Crystal	Symmetry	Theory	Remark	Result
In4AlSb3As2	Imm2	r2SCAN meta-GGA	-	formation energy per atom -0.30 eV/atom
monoclinic HgLi2GeS2Se2	No. 5	r2SCAN meta-GGA	doubtful	orientationally averaged effective hole mass (harmonic average) 0.501 m_0
SnGeTe2	Pm	r2SCAN meta-GGA	doubtful: it includes the strain energy of another functional's geometry	mixing enthalpy with respect to P3m1 GeTe and P3m1 SnTe 8.072 meV/atom
trigonal PbBaSO6	No. 149	r2SCAN+rVV10	-	electron effective mass m* 0.47 m_0
rhombohedral PtSe	No. 160	DFT-LDA	-	density of states within about 0.2 eV of the Fermi energy 0.480 states/eV per atom
Pb2CdSnSe4	R-3m	r2SCAN meta-GGA	-	lowest zone-center optical phonon frequency (negative if imaginary) 35.16 cm⁻¹
tetragonal InCuSn2	No. 123	DFT-LDA	-	volume 21.3 Å³/atom
trigonal GaHgRbF6	No. 149	SevenNet-0 (machine-learned potential)	-	Hill-averaged shear modulus G_H 9.68 GPa; VRH-averaged elastic modulus E 25.68 GPa; C11 57.26 GPa; C12 37.44 GPa; C13 11.97 GPa; C33 22.69 GPa